Crystal	Space group	System	Method	Remark	Result
elementary step Al(N(CH3)2)Cl2* → N(CH3)2* + AlCl2* on Al3Ta(110) with Al termination	-	-	r²SCAN+rVV10//rev-vdW-DF2	this method puts whole depositions too far uphill	reaction energy relative to isolated adsorbed species, without coadsorbate interactions 0.76 eV
amorphous mixed oxide of indium, gallium and zinc in the atomic proportions 4:2:3	-	O atom (bonded to 1 In, 2 Ga and 1 Zn; to 1 In and 2 Ga without the defect; 3.06 Å from the defect) at an O vacancy (charge +2; the missing O was bonded to 1 In, 1 Ga and 1 Zn; nearest metals Zn at 2.0 Å, Ga at 2.5 Å, In at 2.5 Å, Zn at 3.2 Å and Ga at 3.6 Å)	r²SCAN	not checked against measurements; a learned potential made the glass; without the cell's charged background, about 0.2 eV higher per unit of positive charge; with the core hole its sign may differ	initial-state O 1s binding energy relative to the average for oxygen in the defect-free film 0.30 eV; initial-state ΔBE(O 1s) vs. the same atom without the defect 0.70 eV
TiN(111) with θ(O) = 1 at the next N sites and θ(H) = 1/3 on top of the O	-	reaction Mo(cht)(CO)3 → Mo(cht)(CO)2* + CO (Mo(cht)(CO)3 = tricarbonyl(cycloheptatriene)molybdenum), 0.93 nm² cell	RPBE//r²SCAN+rVV10	not checked against measurements	E(adsorbed products) − E(separated reactants) 2.13 eV; ΔE, separated reactants → separated products 2.03 eV; by-product desorption energy -0.10 eV
OH-containing amorphous SiO2 (OH/Si molar ratio 1/6, cell composition Si36O75H6)	-	reaction Si-O + H2 → Si-H + H-O of one molecule with one Si-O bond, at one 1.63 Å bond picked for a low product, with the attacked Si bonded to 4 O, and the leaving O to 2 Si at an angle of 125° to the bond	transition-state theory on r²SCAN+rVV10	not checked against measurements; the glass is a bond-switching model; no tunnelling or back reaction	log10 prefactor (s⁻¹, incl. ZPE term, 900 °C) 12.0
the reaction CH2C(CH)CH2* + O* → CH2C(C)CH2* + OH* on Ru(10-11)	-	-	rev-vdW-DF2	not checked against measurements	reaction energy relative to isolated adsorbed species, without coadsorbate interactions 0.04 eV
hydroxylated α-Al2O3(0001), with 15.3 bridging OH per nm²	-	reaction O-H* + O-Si(SiCl3)Cl2* → (O)2Si(SiCl3)Cl* + HCl (later ligand exchange; following O-H* + Si2Cl6 → O-Si(SiCl3)Cl2* + HCl; the grafted Si is bonded to one O and two OH of the surface; SiCl3 = trichlorosilyl), 1.37 nm² cell	ωB97M-V//r²SCAN+rVV10	not checked against measurements; other bonds change too	reaction energy to the separated products 0.90 eV
single Rh atom on a freestanding hexagonal-phase SiO2 bilayer, pristine	-	-	RPBE on r²SCAN+rVV10 geometries	not checked against measurements	penetration barrier through the sheet from the landing site 0.22 eV; activation energy for penetration of the sheet from its lowest-energy site 0.17 eV
gas-phase reaction VCl4 + H2O → VCl3(OH) + HCl	-	-	r²SCAN-D4//PBE0-D3(BJ)	not checked against measurements	ΔrH(298 K) 9.1 kJ mol⁻¹
monoclinic ZrO2	P21/c	germanium-for-zirconium substitution (Ge(Zr)), charge -1, spin 1/2, about C1 symmetry	r²SCAN on HSE06 geometries	this charge is never the stable one	spin population summed over all Ge atoms 0.48 electrons; spin population summed over all O atoms 0.46 electrons; spin population summed over all Zr atoms 0.06 electrons
anatase TiO2 supercell of 16 formula units with 2 Ti replaced by La and 1 O vacancy	-	lowest arrangement found, stress-free	PBEsol	the same calculation in r2SCAN+rVV10 missed its lab check; the rutile cell is partly reconstructed; the rutile cell can't hold a distortion that may lower it; the anatase cell is partly reconstructed; these methods wrongly put other TiO2 phases below rutile	ΔE_tot w.r.t. the rutile-type phase -65.2 meV per formula unit
In-Ga-O in the amorphous phase (In:Ga at. ratio 1:5)	-	H atom (of a hydroxyl; nearest O at 0.965 and 2.31 Å; its O has Ga at 1.94 Å (which has 5 O), In at 2.18 Å (5 O)) at interstitial H (charge -1; as a hydroxyl; nearest metals Ga at 2.4 Å, Ga at 2.7 Å, In at 2.7 Å, Ga at 2.9 Å and Ga at 3.6 Å)	r²SCAN	such values missed their lab check, which had only other elements; a learned potential made the glass; metals trap two of the electrons, and in HSE06 such forms are almost never as stable as charge +1; includes a lasting rearrangement of the glass	nuclear quadrupole coupling constant C_Q of ²H 0.304 MHz; quadrupolar asymmetry parameter ηQ 0.06
amorphous In-Zn oxide (In:Zn = 1:3)	-	O atom (bonded to 2 In and 2 Zn at 2.00 to 2.16 Å), defect-free, quenched sample 1	r²SCAN with semicore states	such values missed their lab check; a learned potential made the glass	nuclear quadrupole coupling constant C_Q of ¹⁷O -1.24 MHz
CF3CH2OH → CF3CH2 + OH (gas phase)	-	parent molecule: 2,2,2-trifluoroethanol	ωB97M-V//ωB97X-D3(BJ)	not checked against measurements	BDE at 0 K 4.03 eV
reaction Mo(CH3NCH2)(N(CH3)2)3* → Mo(N(CH3)2)3* + CH3NCH2* on Si-terminated Mo3Si(110)	-	-	RPBE//rev-vdW-DF2	-	ETS − EIS, with the adsorbed reactant as initial state 0.06 eV
amorphous In-Ga oxide (In:Ga = 1:1)	-	Ga atom (with a share of the trapped electrons; neighbours O at 1.84, 1.94 and 2.07 Å; nearest metal Ga at 2.45 Å; 1.44 Å from the defect) at an O vacancy (charge 0; the missing O was bonded to 1 In and 2 Ga; nearest metals Ga at 1.4 Å, Ga at 1.6 Å, In at 2.6 Å, In at 3.8 Å and In at 3.9 Å)	r²SCAN ΔSCF	not checked against measurements; a learned potential made the glass	Ga 2p chemical shift in binding energy, referenced to the average of all Ga sites in the defect-free film -0.13 eV
amorphous In-Ga-Zn oxide (In:Ga:Zn = 3:2:1)	-	Zn atom (bonded to 4 O and 1 H; to 5 O without the defect; 1.99 Å from the defect) at an O vacancy holding one H (charge -1; as H on metal; the missing O was bonded to 2 In and 1 Zn; nearest metals In at 2.0 Å, Zn at 2.3 Å, In at 2.5 Å, Ga at 2.8 Å and Ga at 3.4 Å)	r²SCAN	not checked against measurements; a learned potential made the glass; it may ionize in a larger cell; metals trap two of the electrons, and in HSE06 such forms are almost never as stable as charge +1; without the cell's charged background, about 0.2 eV higher per unit of positive charge; with the core hole its sign may differ	initial-state Zn 1s binding energy relative to the average for zinc in the defect-free film 0.08 eV; initial-state ΔBE(Zn 1s) vs. the same atom without the defect 0.71 eV
gas-phase dissociation TeHMe → TeH + CH3	-	-	B2GP-PLYP-D3(BJ)//ωB97X-D3(BJ)	not checked against measurements	BDE at 0 K 2.13 eV
gaseous Cu(nacnac)2	-	nacnac: N,N'-dimethyl-2,4-pentanediiminato	PBE0-D3(BJ)	-	dipole moment 0.00 D; HOMO energy level -4.88 eV; theoretical H-L gap 3.56 eV; zero-point correction 1020.7 kJ mol⁻¹; standard entropy S° at 298 K 645 J/(mol K); calculated harmonic wavenumber of the strongest IR absorption band 1547 cm⁻¹
the gas-phase dissociative electron attachment e⁻ + ZnEt2(NH3) → ZnEt(NH3)⁻ (as loosely held pieces) + C2H5	-	-	B2GP-PLYP-D3(BJ)//ωB97X-D3(BJ)	not checked against measurements	thermodynamic threshold energy at 0 K 2.12 eV
NiAl(110) (clean surface)	-	HfCl4 adsorbed on a full inhibitor layer of aniline (bound by aniline → C6H6N* + ½ H2; 4.3 per nm²), less one molecule per cell,, 0.92 nm² cell, gas at 10 Pa	transition-state theory on r²SCAN+rVV10	not checked against measurements; with estimated vibrations	log10 θeq of the intact molecule at 250 °C, neglecting reactions -7.1
gas-phase dissociative electron attachment e⁻ + AsH(vinyl) → As(vinyl) + H⁻	-	-	B2GP-PLYP-D3(BJ)//ωB97X-D3(BJ)	not checked against measurements	thermodynamic threshold energy at 0 K 2.33 eV
a (101) superlattice of rutile TiO2 and ZrO2	-	2 and 1 cation planes in turn, stress-free, space group P21/c, the ideal rutile cell's axes	r²SCAN+rVV10	this method missed its lab check; the rutile cell can't hold a distortion that may lower it; undoped rutile TiO2 comes out much too soft	frequency of the soft mode polarized along a 172 cm⁻¹; ω_soft (E ∥ b) 64 cm⁻¹; soft phonon frequency for polarization along c 78 cm⁻¹; soft-mode fraction of the ionic dielectric constant along a 0.63; fractional soft-mode contribution to ε_ion along b 0.28; Δε_soft/ε_ion along c 0.35
clean Mo(110) compared with amorphous SiO2 with an OH density of 4.1 nm⁻²	-	initial uptake of Mo(CO)6 after the inhibitor bis(dimethylamino)dimethylsilane (100 Pa; a full layer wherever it stays), precursor at 10 Pa	transition-state theory on rev-vdW-DF2//r²SCAN+rVV10 (no better than guessing on published processes)	this method missed its lab check on sticking probabilities; first steps on ideal surfaces, not a film's selectivity; one patch of a glass that a learned potential made; the slab has a lower form; this approach missed its lab check on selectivity; uptake on Mo(110) is rough; uptake on SiO2 may be too high	log10(R_Mo(110)/R_SiO2) for uptake at 150 °C 6.2; log10(R_Mo(110)/R_SiO2) for uptake at 250 °C 4.7
AlN(10-10), with one NH2 on each top Al and one H on each top N, after replacing 1.1 NH2 per nm² by F	-	0.93 nm² cell	r²SCAN+rVV10	-	mean atoms-in-molecules (AIM) charge by Bader partitioning for added F with Al coordination number 1 -0.90 e; average F-Al distance for added F with 1 bonded Al neighbors 1.693 Å